Calculated properties

When Fe3Co4Al (space group I41/amd) is calculated with DFT (r2SCAN), the formation energy is -0.31 eV per atom.
We ran DFT (r2SCAN) on BaCu5Al2Ge (space group Cmcm) and found that its formation energy is -0.16 eV per atom.
When Y3Ni2RhGa3 (space group P-62m) (spin-restricted) is calculated with DFT (r2SCAN), the formation energy is -0.70 eV per atom.
We ran DFT (r2SCAN) on CeNp3O8 (space group Cmmm) and found that its formation energy is -3.70 eV per atom.
When LiRh2Pb (space group Fm-3m) is calculated with DFT (r2SCAN), the formation energy is -0.27 eV per atom.
We ran DFT (PBE) on K2TiP2 (space group Ibam) and found that its formation energy is -0.69 eV per atom.
When Tl3BaInTe3 (space group Fmm2) is calculated with r²SCAN+rVV10, the formation energy is -0.73 eV per atom.
We ran r²SCAN+rVV10 on CaHg2F6 (space group P-62m) and found that its formation energy is -2.54 eV per atom.
When U2Ru5B4 (space group Pbam) is calculated with DFT (r2SCAN), the formation energy is -0.36 eV per atom.
We ran HSEsol on olivine-type Mg2GeSe4 and found that its formation energy is -0.98 eV per atom.
When RbZn3ScS5 (space group R3m) is calculated with HSEsol, the formation energy is -1.35 eV per atom.
We ran DFT (PBE) on Ge5B2O7Te6 (space group C2) and found that its formation energy is -1.03 eV per atom.
We ran DFT (PBE) on CuAl2-type iron digermanide and found that its formation energy is -0.07 eV per atom.
We ran DFT (r2SCAN) on NaMn2AsTe (space group P4mm) and found that its formation energy is -0.65 eV per atom.
We ran DFT (PBE) on WMoRe2 (space group P4/mmm) and found that its formation energy is 0.10 eV per atom.
When Mn2FeO2(AsO4) (space group P-1) is calculated with r²SCAN+U, the formation energy is -1.76 eV per atom.
We ran r²SCAN+rVV10 on BiRhCl6 (space group R-3) and found that its formation energy is -1.01 eV per atom.
We ran r²SCAN+rVV10 on KMg2Zn2As3 (space group R-3m) and found that its formation energy is -0.63 eV per atom.
When SrCuGe2O6 (space group P-1) is calculated with DFT (r2SCAN), the formation energy is -1.91 eV per atom.
When CuHf2PS6 (space group R3) is calculated with r²SCAN+rVV10, the formation energy is -1.10 eV per atom.
We ran DFT (PBE) on thallous bromide (space group R-3) and found that its formation energy is -0.83 eV per atom. Experiment gives TlBr (Pm-3m) a formation enthalpy of -41.5 kcal/mol (298 K).
We ran DFT (r2SCAN) on Li2MnCl4 (space group C2/m) and found that its formation energy is -1.85 eV per atom.
We ran r²SCAN+rVV10 on HfTeSe (space group P3m1) and found that its formation energy is -1.25 eV per atom.
We ran DFT (r2SCAN) on ScCrTcRu (space group F-43m) and found that its formation energy is -0.06 eV per atom.